Calculated properties

* LaPd9In2 in P4/mmm, No. 123: PBEsol density of states within about 0.4 eV of the Fermi level 0.680 states/eV per atom
* Zr8Ge2C3N3 in P-3m1, neutral Zr vacancy (next to 6 N), 48-atom cell, from the pure elements: MS-B86bl (remark: doubtful: it includes the strain energy of another functional's geometry) formation energy 3.2 eV
* In3NAsSb in Cm, No. 8: SCAN+rVV10 density of states within about 0.4 eV of the Fermi level 0.174 states/eV per atom
* AlB2P2As in I-4m2, No. 119: r²SCAN hole mass (harmonic mean over directions) 0.286 m_e
* Mg4CuO5 (1 1 0) surface in I4/mmm, No. 139, 4.2 Å thick layer: HSEsol (remark: doubtful: this k-mesh is coarse for a metal) electron affinity 3.5 eV
* Pd8Se7S in P1, No. 1: r²SCAN volume 20 Å³ per atom
* AuAg3In in R3m, (11-20) surface, 10.4 Å film: r²SCAN work function 4.2 eV
* Ta2Pt9Al in P4/mmm: r²SCAN lattice constant a 3.947 Å, lattice constant c 11.85 Å
* AuInBi in P3m1, No. 156, Au_Bi^{×} center (next to 4 Au, 3 Bi and 3 In), 36-atom supercell: r²SCAN density of states within about 0.4 eV of the Fermi level 0.375 states/eV per atom
* GaAl2N3, (010)-oriented slab, ≈14-Å-thick layer, film plane {110} in the underlying cubic frame: HSEsol electron affinity 2.9 eV
* ZrPtSe2Te2 in Cm, sheet, 2 layers: LDA (remark: doubtful) ionization energy 5.1 eV
* BaCo2Ga3 in Cmcm, No. 63, v_Ga^{×} center (7-fold site), 24-atom supercell: PBEsol mean outward shift of the defect site's first shell of neighbours -0.020 Å, largest shift of a host atom 0.226 Å
* BSe in P-3m1, No. 164: EV93 electron effective mass 0.41 electron masses
* Mg4Zn4S5Te3 in P3m1, No. 156: HSE06 theoretical widest gap near the Fermi level 1.044 eV, theoretical gap between filled and empty levels 1.044 eV
* Y4AuAsSe2 in P2/m, No. 10, As_Se^{×} center (site 1 of 2), 32-atom supercell: r²SCAN density of states within about 0.4 eV of the Fermi level 0.538 states/eV per atom
* CaLaPd4Ge2 (11-20) surface in P-6m2, No. 187, 10.9 Å thick layer: HSE06 density of states within about 0.2 eV of the Fermi level 0.516 states/eV per atom